Computed values

the intermediate in the aqueous cleavage of the B-O bond of B(OH)F-OSi(OH)3 (a cluster model of borosilicate glass) by H3PO4 with H3O⁺, 3 further explicit waters, etchant at 1 mol/L, its parts already together, associative path; at this point: adduct
functional: B3LYP-D4/C-PCM
B-O distance (bond to the leaving group): 1.469 Å